With hybrid DFT (HSE06), we obtain for double perovskite Ba2CdWO6 [Fm-3m] a computed least direct gap of 4.80 eV, a computed band gap with spin-orbit coupling of 4.52 eV, a density of 7.60 g/cm³ and an energy above competing phases of -27 meV/atom. With hybrid DFT (HSE06), we obtain for Be7Cu2Te8 [Imm2] a computed least direct gap of 1.46 eV.